Calculated properties

## rhombohedral CoGaF6 (space group R-3)
DFT-PBEsol results
Θ_D (elastic): 434.4 K

## RbBaP (space group P63/mmc)
GAM results
Θ_D (elastic): 187.9 K

## monoclinic SrNb2O6 (space group C2/m)
DFT-HSE06 results
Θ_D (elastic): 439.5 K

## rhombohedral Ba2BiI (space group R-3m)
DFT-PBEsol results
Θ_D (elastic): 136.4 K

## hexagonal ScZn2 (space group P6/mmm)
SevenNet-0 (machine-learned potential) results
Θ_D (elastic): 273.3 K

## trigonal ZnGeTeO6 (space group P312)
DFT-PBEsol results
Θ_D (elastic): 472.4 K

## BiSbS2O2 (space group Cmcm)
MACE-MPA-0 (machine-learned potential) results
Θ_D (elastic): 265.1 K

## orthorhombic In3PAs2 (space group Imm2)
GFN1-xTB (tight binding) results
Θ_D (elastic): 196.6 K

## trigonal TaTi2Co9 (space group P-3m1)
MACE-MPA-0 (machine-learned potential) results
Θ_D (elastic): 446.3 K

## tetragonal Cu2MnI4 (space group I-42m)
MACE-MPA-0 (machine-learned potential) results
Θ_D (elastic): 141.0 K

## tetragonal GaNbO4 (space group I-4m2)
DFT-PBEsol results
Θ_D (elastic): 445.7 K

## trigonal CsKZn2P2 (space group P-3m1)
DFT-PBEsol results
Θ_D (elastic): 297.1 K

## Cd3Zn4S7 (space group R3m)
DFT-PBEsol results
Θ_D (elastic): 280.1 K

## rhombohedral Cd6ZnS2Se5 (space group R3m)
DFT-PBEsol results
Θ_D (elastic): 200.6 K

## Be5Se2Te3 (space group I-4m2)
DFT-PBEsol results
Θ_D (elastic): 367.6 K

## orthorhombic Mg3Rh2Cu (space group Cmmm)
DFT-HSE06 results
Θ_D (elastic): 405.2 K